GGA-PBEsol gives orthorhombic TiHfSi (Fmmm) a lowest optical phonon at the zone centre (negative if imaginary) of 111.5 cm⁻¹, an electron-phonon coupling constant λ of 0.246 and an electrons' mean free path at 300 K of 8.325 nm.
SevenNet-0 (machine-learned potential) predicts that tetragonal Ni₂PtFe (P4/mmm) has a lowest optical phonon at the zone centre (negative if imaginary) of 53.48 cm⁻¹.
r²SCAN gives Cs2NaRhF6 (Fm-3m) (+3% biaxial strain in the (001) plane) a lowest optical phonon at the zone centre (negative if imaginary) of 70.85 cm⁻¹, a mean electronic relative permittivity of 2.437, a long-wavelength refractive index (mean over directions) of 1.561 and a birefringence (extraordinary less ordinary index) of -0.004.
GGA-PBEsol predicts that hexagonal molybdenum dinitride (P6₃/mmc) (-1.2% uniaxial strain parallel to [11-20]) has a lowest optical phonon at the zone centre (negative if imaginary) of 161.9 cm⁻¹, a mean lattice thermal conductivity at 300 K of 130.6 W/(m K), a lattice thermal conductivity across the c axis at 300 K of 127.4 W/(m K), a lattice thermal conductivity along the c axis at 300 K of 136.9 W/(m K) and a mean lattice thermal conductivity at 300 K with a single isotope of each element of 184.6 W/(m K).
r²SCAN predicts that MgYScNi2 (I-4m2) has a lowest optical phonon at the zone centre (negative if imaginary) of 92.18 cm⁻¹.
GGA-PBEsol predicts that rhombohedral Tl₂LaRbBr₆ (R3) has a lowest optical phonon at the zone centre (negative if imaginary) of 27.79 cm⁻¹, a mean electronic relative permittivity of 3.491, a long-wavelength refractive index (mean over directions) of 1.869 and a birefringence (extraordinary less ordinary index) of -0.031.
HSE gives tetragonal CuBa₄LiC₂O₁₀ (I-42m) (+1.5% [100] uniaxial strain, lateral dimensions fixed) a lowest optical phonon at the zone centre (negative if imaginary) of -61.97 cm⁻¹.
GGA-PBEsol gives InBNP (R3m) (at 10 GPa) a lowest optical phonon at the zone centre (negative if imaginary) of 133.6 cm⁻¹, a mean lattice thermal conductivity at 300 K of 90.26 W/(m K), a lattice thermal conductivity across the c axis at 300 K of 106.1 W/(m K), a lattice thermal conductivity along the c axis at 300 K of 58.59 W/(m K) and a mean lattice thermal conductivity at 300 K with a single isotope of each element of 92.30 W/(m K).
GGA-PBEsol predicts that orthorhombic Ag₂RuW (Amm2) has a lowest optical phonon at the zone centre (negative if imaginary) of 60.66 cm⁻¹, an electron-phonon coupling constant λ of 0.666 and an electrons' mean free path at 300 K of 2.112 nm.
GGA-PBEsol predicts that monoclinic gallium orthoniobate (C2/m) ((001) plane strained biaxially by -0.75%) has a lowest optical phonon at the zone centre (negative if imaginary) of 110.3 cm⁻¹, a mean electronic relative permittivity of 4.558 and a long-wavelength refractive index (mean over directions) of 2.135.
r²SCAN predicts that Ga2AlP2As (P-3m1) (on the lattice of In2AlP2As) has a lowest optical phonon at the zone centre (negative if imaginary) of -91.46 cm⁻¹.
GGA-PBEsol gives tetragonal TlNa₂PSe₄ (I-42m) (under an applied pressure of 6 GPa) a lowest optical phonon at the zone centre (negative if imaginary) of -58.29 cm⁻¹, a mean electronic relative permittivity of 8.208, a long-wavelength refractive index (mean over directions) of 2.865 and a birefringence (extraordinary less ordinary index) of 0.246.
GGA-PBEsol gives rhombohedral SnNa₂TeO₆ (R3) (-1% uniaxial strain parallel to [0001]) a lowest optical phonon at the zone centre (negative if imaginary) of 139.6 cm⁻¹, a mean electronic relative permittivity of 3.366, a long-wavelength refractive index (mean over directions) of 1.835 and a birefringence (extraordinary less ordinary index) of -0.228.
GGA-PBEsol gives AlBAsSb (R3m) a lowest optical phonon at the zone centre (negative if imaginary) of 56.05 cm⁻¹.
PET-OMat-S (machine-learned potential) gives Ba2Mg2Bi2O (P63/mmc) a lowest optical phonon at the zone centre (negative if imaginary) of 30.57 cm⁻¹, a mean lattice thermal conductivity at 300 K of 1.972 W/(m K), a lattice thermal conductivity across the c axis at 300 K of 2.065 W/(m K), a lattice thermal conductivity along the c axis at 300 K of 1.786 W/(m K) and a mean lattice thermal conductivity at 300 K with a single isotope of each element of 1.975 W/(m K).
SevenNet-0 (machine-learned potential) gives hexagonal TiZr₂C (P-6m2) a lowest optical phonon at the zone centre (negative if imaginary) of 27.25 cm⁻¹.
GGA-PBEsol gives Be3CdTe4 (P-43m) (on the lattice of Be3ZnTe4) a lowest optical phonon at the zone centre (negative if imaginary) of 58.89 cm⁻¹.
r²SCAN gives Na2YBiTe4 (P2/m) (-1% biaxial strain in the (100) plane) a lowest optical phonon at the zone centre (negative if imaginary) of 39.79 cm⁻¹, a mean electronic relative permittivity of 8.704 and a long-wavelength refractive index (mean over directions) of 2.950.
PET-MAD-S 1.6 (machine-learned potential) predicts that MgCd2Zn2Se5 (I-4m2) has a lowest optical phonon at the zone centre (negative if imaginary) of 35.71 cm⁻¹.
GGA-PBEsol gives orthorhombic copper germanium selenide ((001) plane strained biaxially by +1%, remaining dimensions unchanged) a lowest optical phonon at the zone centre (negative if imaginary) of 53.70 cm⁻¹.
GGA-PBEsol predicts that tetragonal Ga₃CuAs₂Se₂ (P-4m2) has a lowest optical phonon at the zone centre (negative if imaginary) of 55.89 cm⁻¹.
PET-OMat-S (machine-learned potential) predicts that chalcostibite copper antimony disulphide (Pnma) (+1.2% uniaxial strain parallel to [100]) has a lowest optical phonon at the zone centre (negative if imaginary) of 37.07 cm⁻¹.
Stillinger-Weber (force field) gives rhombohedral Cd₃HgS₃Te (R3m) a lowest optical phonon at the zone centre (negative if imaginary) of 41.15 cm⁻¹.
GGA-PBEsol gives monoclinic ordered CdSe₀.₂₅Te₀.₇₅ (Pm) ((001) plane strained biaxially by -0.5%) a lowest optical phonon at the zone centre (negative if imaginary) of 25.89 cm⁻¹.
r²SCAN predicts that cubic InIr₃ (Pm-3m) (cell parameters taken from Pt₃In) has a lowest optical phonon at the zone centre (negative if imaginary) of 69.60 cm⁻¹.
GGA-PBEsol predicts that rhombohedral ordered CdS₀.₂₅Te₀.₇₅ (R3m) has a lowest optical phonon at the zone centre (negative if imaginary) of 23.38 cm⁻¹, a mean lattice thermal conductivity at 300 K of 3.257 W/(m K), a lattice thermal conductivity across the c axis at 300 K of 3.373 W/(m K) and a mean lattice thermal conductivity at 300 K with a single isotope of each element of 3.295 W/(m K).
r²SCAN gives Heusler Co2MnGa (Fm-3m) a lowest optical phonon at the zone centre (negative if imaginary) of 228.7 cm⁻¹.
PET-OMat-S (machine-learned potential) gives trigonal Pb₃GeSn₂ (P3m1) a lowest optical phonon at the zone centre (negative if imaginary) of 16.47 cm⁻¹.
Stillinger-Weber (force field) gives monoclinic CdZnHgSe₃ (Cc) (+2% [010] uniaxial strain, lateral dimensions fixed) a lowest optical phonon at the zone centre (negative if imaginary) of 59.76 cm⁻¹.
SevenNet-0+D3(BJ) (machine-learned potential) gives orthorhombic Ag₂CsBr₃ (Immm) a lowest optical phonon at the zone centre (negative if imaginary) of 27.22 cm⁻¹.
GGA-PBEsol gives trigonal NbTa₄VC₆ (P-3m1) a lowest optical phonon at the zone centre (negative if imaginary) of 79.64 cm⁻¹.
HISS predicts that cubic Ag₃SO₄F (P-43m) (under an applied pressure of 16 GPa) has a lowest optical phonon at the zone centre (negative if imaginary) of -53.20 cm⁻¹.